Formula; Symmetry; Method; Calculated direct band gap [eV]
thortveitite-type Mg2As2O7; -; PBE0@PBE; 5.838
Cs3AgS; P6_3/mmc, no. 194; HSE06@PBE; 2.388